Computed values

bare (0001)-oriented ruthenium surface, surface Ru atom (bonded to H and 9 Ru, and to C and Hf of the adsorbate; 0.1 Å above the adsorbate-free surface's top heavy atom) beside reacted Hf(MeCp)2Me(OMe) (split into C13H17HfO (on Ru) and CH3 (on Ru)), coverage 0.63 per nm² by PBEsol ΔSCF on r²SCAN+rVV10 geometries (remark: its lab check passed, but had no case like this; other products may be lower) -> core-level Ru 3d5/2 binding energy (from the Fermi level, calibrated to one measured line) 279.75 eV, core-level Ru 3d5/2 binding-energy shift (relative to the substrate's own line) -0.25 eV